Calculated properties

Calculations on randomly distributed substitutional Ir on Co sites in CoSi2 (cobalt disilicide) (Fm-3m, #225) (defect-to-lattice-site ratio 2.9:100, corresponding to 9% of the cobalt positions) with PBEsol yield a theoretical density of 5.52 g/cc and a volume dilatation referred to a perfect lattice of as many sites (uncertain by no less than 0.5 percentage points) of 1.7 %.
Calculations on Pd in an interstitial position (Pd_i) in Ta2AlC (P63/mmc, #194) with PBEsol on r2SCAN geometries (remark: not checked against measurements) yield a solution energy of Pd relative to bulk Pd of 0.27 eV.
Calculations on a Fe–P defect pair (Fe_Ga–P_N) in α-gallium nitride (charge -1, spin 2, about Cs symmetry, nucleus: Ga with 4 N at 1.90 to 1.96 Å, 3.22 Å from the atom with the most spin, mean of 2 alike) with r2SCAN on HSE06 geometries (remark: the isotropic part lacks core polarization; in a test radical the isotropic part was over 25% off the all-electron value) yield an isotropic hf interaction constant a of ⁶⁹Ga of 12.2 MHz and an anisotropic part (A∥ − a_iso)/2 of the ⁶⁹Ga hyperfine interaction of 0.78 MHz.
Calculations on the band of the symmetric Ir-C stretch of CH bonded to two C and Ir (one mode per cell) at the reacting site after the step O-H* + Ir(MeCp)(chd) → O-Ir(chd)* + MeCpH (chd = 1,3-cyclohexadiene) on alpha-cristobalite SiO2 (101) surface carrying 4.9 × 10¹⁴ single silanols/cm² (1.6 nm² surface cell) with r2SCAN+rVV10 (remark: such values missed their lab check in r2SCAN+rVV10; the product may have lower forms) yield a harmonic normal-mode frequency of 426 cm-1 and a harmonic wavenumber after deuteration (H → D) of 392 cm-1.
With DD-RSH-CAM, we obtain for Te-site Bi (Bi_Te) in Mg3CdTe4 (P-43m, #215) (chemically ordered alloy) a Bi–Te nearest-neighbour bond length for charge +3 of 2.94 Å, a Δr(Bi) from the lattice site, q = +3 of 1.52 Å, a Bi–Mg nearest-neighbour bond length for charge +2 of 2.95 Å, a Δr(Bi) from the lattice site, q = +2 of 1.02 Å, a Bi–Mg nearest-neighbour bond length for charge +1 of 2.92 Å and a Δr(Bi) from the lattice site, q = +1 of 0.18 Å.
With PBEsol, we obtain for the band of the rock of NH2 bonded to Si (one mode per cell) at the reacting site before the step N-HfCl3* + N2H4 → N-HfCl2(NHNH2)* + HCl (earlier: HfCl4 binds at N-H and loses Cl as HCl) on β-Si3N4(0001) surface terminated with 6.0 NH2 and 6.0 NH per nm² (1.5 nm² surface cell) (remark: such values missed their lab check in r2SCAN+rVV10; less sure, as it couples to atoms that were held) a harmonic normal-mode frequency of 797 cm-1.
Calculations on the aqueous conversion of [Co(C2O4)(OH)(H2O)3] (octahedral, singlet, ligand bound by 2 carboxyl O) to [Co(C2O4)(OH)(H2O)3] (octahedral, quintet, ligand bound by 2 carboxyl O) (ligand, in any protonation state: oxalate) with r2SCAN-D4/SMD//B3LYP-D4 with no outer waters (remark: not checked against measurements) yield a change in standard Gibbs free energy at 25 °C of 24.6 kJ/mol.
With HSE06-D3//r2SCAN+rVV10, we obtain for BCl3 on hydroxylated α-Al2O3 (0001) with 5.1 on-top OH and 5.1 bridging OH groups per nm² (coverage 0.73 per nm², reacted: split into BCl2 (on O) and Cl (on Al), 1 B-Cl bond opened) (remark: not checked against measurements; other products may be lower) a reactive adsorption energy E_ads vs. gas-phase adsorbate (more negative = stronger binding) of -2.34 eV.
With rev-vdW-DF2, we obtain for an ordered monolayer of the carboxylic acid C13H23F3O2 (R-COOH → RCOO* + ½ H2, R = 12,12,12-trifluorododecyl) on adsorbate-free Cu(100) surface (4.51 × 10¹⁴ molecules/cm², 2 per cell) (remark: this kind of calculation missed its lab check) a d_SAM (top uncoated-surface atom to top adsorbate atom, excl. H) of 16.5 Å.
Calculations on the band of the Hf-N stretch of N bonded to two C and Hf (mixed with the torsion of CH3 bonded to N; one mode per cell) at the reacting site after the step SiMe2(NMe2)2 → SiMe2(NMe2)* + NMe2* on (-111)-oriented monoclinic HfO2 with a bare surface (1.3 nm² surface cell) with rev-vdW-DF2 (remark: not checked against measurements; the product may have lower forms; less sure, as it couples to atoms that were held) yield an IIR per cell (E ⊥ surface) of 2.6 km/mol.
Calculations on Ir-site Fe (Fe_Ir) in IrSi (iridium monosilicide) (Pnma, #62) (rich limits from the elemental reference phases or the onset of spontaneous vacancy formation, neglecting secondary compound phases) with optB86b-vdW on r2SCAN geometries (remark: not checked against measurements) yield a Fe impurity formation energy in the Ir-rich limit, referenced to bulk Fe of 0.71 eV and a Fe impurity formation energy in the Si-rich limit, referenced to bulk Fe of -0.59 eV.
Calculations on layered hexagonal (held flat) GaN with Mg on 8.33% of the cation sites and Sn on 8.33% of the cation sites (stress-free, one quasi-random Ga40Mg4Sn4N48 cell) with LDA (remark: not checked against measurements) yield an E − Ewz of 397.5 meV per formula unit.
With r2SCAN+rVV10 on rev-vdW-DF2 geometries, we obtain for an ordered monolayer of the phosphonic acid C6H7O3P (R-PO(OH)2 → RPO3H* + ½ H2, R = phenyl) on adsorbate-free Re(0001) surface (remark: this kind of calculation missed its lab check) a molecular areal density of lowest energy per molecule (candidates 3.81, 4.36 and 5.08) of 5.08 molecules/nm².
Calculations on gaseous Co(iPr-amd)2 (name: bis(N,N'-diisopropylacetamidinato)cobalt) with ωB97M-V//ωB97X-D3(BJ) (remark: the ion is at best metastable) yield a Co 3d contribution to the orbital occupied by the extra electron at the optimized anion geometry of 84 %, a Co 4s contribution to the orbital occupied by the extra electron at the optimized anion geometry of 10 % and an rms radius of the anion orbital holding the extra electron after geometry relaxation of 1.2 Å.
Calculations on the etch step (*Ge)2(*GeH)Ge(CH3) + HF(g) → (*Ge)2GeF(CH3) + *GeH2 (HF breaking the Ge-Ge dimer bond) on hydrogen-passivated Ge(100)-2×1 surface with one hydrogen atom on each dimer atom (cell area 1.28 nm²) with r2SCAN+rVV10 yield a change in outward dipole moment per cell from the initial surface to the transition state of -0.15 e Å, a Hirshfeld atomic charge q(F) of the reacting atom at the TS of -0.16 e, a Hirshfeld atomic charge q(H) of the reacting atom at the TS of 0.07 e and a change in the slab's outward dipole per simulation cell from the unreacted surface to the products before desorption of -0.09 e Å.
Calculations on the aqueous equilibrium [Cd(C2H3O2)(H2O)6]⁺ + C2H3O2⁻ ⇌ [Cd(C2H3O2)2(H2O)3] + 3 H2O (ligand, in any protonation state: acetate) with PBE0-D3(BJ)/SMD//B3LYP-D4 with no outer waters (remark: the same calculation in ωB97M-V/SMD missed its lab check; the method's mean absolute error on like measurements is 10.0 log units) yield a lg K for complex formation at 25 °C of 9.9.
Calculations on AlH(CH3)2(ads) → AlH(CH3)(ads) + CH3(ads) on Al3Ti(110) (Al termination, Br precoverage 8.6 nm⁻²) (supercell area of 1.4 nm²) with RPBE//rev-vdW-DF2 (remark: the layer has a lower arrangement that the search missed; the barrier may be far too high, as the path may not begin at the reactant's lowest pose; the surface itself rearranges; counts from the reactant's rearranged layer; may include a further rebuilding of the surface; only an estimate, as no saddle converged) yield a transition-state energy referenced to the vapour-phase reactant of 1.76 eV.
With r2SCAN, we obtain for substitutional Al on the Si site at the coherent C54 TiSi2(001)/O-terminated α-quartz SiO2(0001) interface (one solute atom per 0.59 nm², matched at 1:1 surface cells, rotated by 0.1°, SiO2 strained by -2.9% and -3.4%, with a the shortest axis and c the longest) (remark: not checked against measurements; an idealized interface, with no sites tried inside the SiO2; the solute relaxes over 1 Å off that site) a segregation energy at the most stable site, relative to a substitutional site in bulk TiSi2 (negative = favorable segregation) of -1.67 eV.
With r2SCAN+rVV10, we obtain for wurtzite Zn0.67Mg0.33O doped with Ge (4.17% of cation sites), charge-compensated by cation vacancies (4.17% of cation sites) (zero stress, one Zn28Mg16Ge2O48 SQS supercell, coherent switching path through the planar layered-hexagonal structure) (remark: this method missed its lab check; real films switch at far lower fields) an intrinsic switching field from the maximum slope of the energy path, forward of 7.8 MV/cm and an intrinsic coercive field for backward switching, from the steepest slope of the energy path of 7.6 MV/cm.
Calculations on the reaction Ru(cymene)(tmm)* → Ru(cyclo[C(CH(CH3)2)CHCHC(CH2)CHCH])(tmm)* + H* on Ru(0001) precovered with 1.9 tmm per nm² (1.59 nm² cell, cymene: p-cymene, tmm: trimethylenemethane) with harmonic transition-state theory on optB88-vdW//rev-vdW-DF2 (remark: the same calculation in rev-vdW-DF2 missed its lab check on clean surfaces' barriers; the barrier may be too high, as the path starts above the reactants' lowest state; may be too fast, as any rise to the separated fragments isn't counted) yield a log10(k1/s⁻¹), forward step, T = 200 °C of 1.8, a log10(k1/s⁻¹), forward step, T = 300 °C of 3.6 and a log10(k1/s⁻¹), forward step, T = 400 °C of 4.8.
Calculations on HF2⁻-induced cleavage of the Si-C bond of SiF3-CH2OH in water (cluster model of an as-deposited or plasma-treated low-k film) (associative attack at 1 molar etchant, with 3 more water molecules included explicitly) with r2SCAN-D4/SMD//B3LYP-D4 (remark: this method missed its lab check; no saddle was found, so a constrained structure stands in for it; in ωB97M-V/SMD it lies below a neighboring minimum, so is no barrier from that side) yield a G_rel of the 1st TS (forming Si–F bond, 25 °C, zero at separated reactants) of 18.3 kJ/mol.
With LDA, we obtain for SrHfO3 perovskite (1 Zn_Hf + 1 O vacancy per 8 f.u.) (lowest-energy config. found, stress = 0, SG P1, pseudocubic a ≤ b ≤ c, single domain, 0 K, const. strain) (remark: not checked against measurements) a secant permittivity along a between ±1 MV/cm of 26.4, a field-induced polarization along a at 1 MV/cm (stiffer sense) of 2.25 μC/cm2, a stored energy density ∫E dP from 0 to 1 MV/cm along a, in the stiffer sense of 1.12 J/cm³, a polarization change ΔP along a under 1 MV/cm applied in the dielectrically softer sense of 2.26 μC/cm2 and an a-axis stored energy density U at 1 MV/cm for the softer polarity of 1.13 J/cm³.
Calculations on the Ge(SiH3)3-H cluster modelling SiGe, with its Ge-H bond oxidized by H2O2 + NH3 in aqueous solution (3 extra waters included explicitly, relative to the preassociated etchant at 1 M, single-step oxidation path) with ωB97M-V/SMD//B3LYP-D4 (remark: this method missed its lab check; the change with temperature is unreliable; B3LYP-D4 and ωB97M-V disagree, so the saddle may be misplaced; probably too high, as this functional overestimates saddles with a long O-O bond; ωB97M-V's barriers for Ge and SiGe are far above those from measured etch rates) yield a free energy of activation ΔG_act (80 °C, max. rise from reactants or any prior minimum) of 162.0 kJ/mol and a log10 of the Eyring rate constant per bond (s⁻¹) at 80 °C and 1 M preassociated etchant of -11.1.
Calculations on the reaction Si-O + NH3 → Si-NH2 + H-O of one molecule with one Si-O bond in amorphous Zn2SiO4 (at one 1.63 Å bond picked for a low transition state, with the attacked Si bonded to 4 O, and the leaving O to 1 Si and 2 Zn at angles of 112° and 141° to the bond) with rev-vdW-DF2 on r2SCAN+rVV10 geometries (remark: barely checked against measurements; a learned potential made the glass; other bonds change too; probably about 0.2 eV too low, to judge by coupled cluster on molecules; the search is unsure in glasses with a metal; the attacked bond doesn't fully break; includes a lasting rearrangement of the glass) yield a transition-state energy relative to the gas-phase molecule and pristine glass of 0.91 eV.
With LAK with a full core hole on r2SCAN geometries, we obtain for an O atom (of a hydroxyl; neighbours Ga at 1.90 Å (which has 4 O), Ga at 2.05 Å (5 O); H at 0.984 Å; 0.98 Å from the defect) at interstitial H (charge +1; as a hydroxyl; nearest metals Ga at 2.4 Å, Ga at 2.4 Å, Ga at 2.8 Å, Zn at 3.0 Å and Ga at 3.1 Å) in amorphous phase of In-Ga-Zn-O with 1:4:1 cation stoichiometry (spectral broadening 1 eV, measured ZnO peak used as the energy calibration standard) (remark: not checked against measurements; a learned potential made the glass) an oxygen K-shell absorption cross-section σ at the spectrum's only peak of 1.92 Mb.
With HSE06, we obtain for a Hf–H defect pair (Hf_Al–H_i) in wurtzite aluminum nitride (charge +1, spin 1/2, about Cs symmetry, nucleus: Al with 4 N at 1.88 to 1.90 Å, 4.06 Å from the atom with the most spin) (remark: this charge is never the stable one; the isotropic part lacks core polarization) an isotropic component of the aluminum-27 hyperfine interaction of 20.0 MHz and a b(²⁷Al) = (A∥ − A_iso)/2 of 2.25 MHz.
Calculations on the open step along [11-2] on the (111) surface of Pt (Fm-3m) (unreconstructed, one layer high, from the vicinal (243) surface with terraces 8.3 Å wide) with PBEsol (remark: the same calculation in r2SCAN+rVV10 missed its lab check) yield an E_step per period along the step of 801 meV and a step energy per unit length of 167.0 meV/Å.
With RPBE, we obtain for argon at the Σ5 (001) twist grain boundary in body-centered cubic molybdenum (1 solute atom per 0.99 nm²) (remark: only its sign in r2SCAN was checked against measurements) a solute-induced change in the work of separation per solute atom in the Rice-Wang model, solute staying where cleavage leaves it (negative = embrittling) of -6.47 eV.
Calculations on one triplet O2 molecule in BSG (Si30B8O72, B:Si = 4:15) (at one cell's bottleneck, in a ring of 8 Si and 8 O atoms, centred 1.98 Å from the nearest atom of the undisturbed glass, closest contact O to B 2.60 Å) with r2SCAN+rVV10 (remark: the glass is a bond-switching model; the search can miss sites where the gas takes an electron or reacts) yield a site-to-site jump distance across the barrier of 6.4 Å, a maximum displacement of any glass atom between the initial and final states of the hop of 0.3 Å, an energy barrier for that single jump from its higher-energy side at coarser settings of 0.48 eV and a single-jump Ea from the more stable side (coarser settings) of 0.73 eV.
With HSE06-D3(BJ)//r2SCAN+rVV10, we obtain for the etch step (*Si)(*SiH)2SiH + H2O(g) → (*SiH)2SiH(OH) + *SiH (H2O breaking the Si-Si back bond) on Si(110), with one H on each top Si atom (1.25 nm² cell) (remark: its k-points omit Γ, so the gap may be too wide; the product has a lower form) a computed electronic gap of the thin slab model with surface-bound products, counting surface states of 2.55 eV.
With r2SCAN, we obtain for an O vacancy holding one H in amorphous In-Sb oxide (In:Sb = 5:1) (charge 0, with H bonded to In at 1.91 Å, In at 1.92 Å, and 2.55 Å from the nearest O) (remark: a learned potential made the glass) a Bader net charge on hydrogen of -0.41 e.
Calculations on an O atom (bonded to 2 In and 1 Ga; 2.81 Å from the defect) at an O vacancy with one H 2.8 Å away (charge -1; as H on metal; the missing O was bonded to 3 In; the metals nearest to the vacant site are In at 1.6 Å, In at 1.8 Å, In at 2.3 Å, In at 3.2 Å and Ga at 3.6 Å) in amorphous phase of In-Ga-Zn-O with 3:1:1 cation stoichiometry with HSE06 on r2SCAN geometries (remark: such values missed their lab check; a learned potential made the glass; it may ionize in a larger cell; metals trap two of the electrons, and in HSE06 such forms are almost never as stable as charge +1) yield a ¹⁷O C_Q of 4.19 MHz.